| Formula | Symmetry | Method | Volume [Å3/atom] |
|---|---|---|---|
| Sr5Zn2Al | I4/mcm | DFT-r2SCAN | 36.4 |
| Mg3Ag6In2 | C2/m | DFT-r2SCAN | 19.1 |
| Pd4Pt4Al | I4/mmm | DFT-r2SCAN | 14.8 |
| MoRu4Ga3 | I4/mmm | DFT-r2SCAN | 13.8 |
| SrRhPd2Ga4 | R-3m | DFT-r2SCAN | 18.4 |
| PtCrO4 | I41md | DFT-r2SCAN | 10.2 |
| Zr2CrPt9 | P4/mmm | DFT-r2SCAN | 15.8 |
| Ba3Sc2ZrO9 | P-3m1 | DFT-r2SCAN | 14.7 |
| TaNbInC | P-3m1 | DFT-r2SCAN | 15.7 |
| Ba2SnBiSb | Pmmn | r²SCAN+rVV10 | 36.7 |
| Ba6IrAg | P-31c | DFT-r2SCAN | 51.8 |
| Cs2Ag2ZrSe2S2 | C2 | r²SCAN+rVV10 | 29.9 |
| Ba6In2OF | Fm-3m | r²SCAN+rVV10 | 33.2 |
| ordered Rb0.8K0.2At | Immm | r²SCAN+rVV10 | 51.0 |
| Rb2AuBr5 | I4mm | r²SCAN+rVV10 | 34.3 |
| TaPt9In2 | P4/mmm | DFT-r2SCAN | 16.0 |
| HfCu2Ga2 | I4/mmm | DFT-r2SCAN | 15.1 |
| Cs2UNpS4 | P2/m | r²SCAN+rVV10 | 30.1 |
| HfRh4Ga3 | P4/mmm | DFT-r2SCAN | 14.4 |
| Cs2Cu(CO3)2 | C2/m | DFT-r2SCAN | 17.4 |
| BaSrVS4 | P21/m | r²SCAN+rVV10 | 25.9 |
| Pd3ZnAl2 | P4/mmm | DFT-r2SCAN | 14.1 |
| YCoF6 | C2 | r²SCAN+U | 13.9 |
| Cs2AgHg2Br8 | C2/m | r²SCAN+rVV10 | 33.3 |
| HfTi2Ag | P4/mmm | DFT-r2SCAN | 18.6 |
| C17H12Br2S5 | P-1 | r²SCAN+rVV10 | 13.0 |
| Sc2ZrCu3 | Cmmm | DFT-r2SCAN | 17.1 |
| PdZn2In | Cmcm | DFT-r2SCAN | 17.0 |
| Li2HfSe2S | Immm | DFT-r2SCAN | 19.5 |
| NaLiPb2Br6 | R3 | r²SCAN+rVV10 | 30.6 |
| FrPrTe2 | R-3m | r²SCAN+rVV10 | 42.7 |
| Ta5Nb4Ir | P4/mmm | DFT-r2SCAN | 17.6 |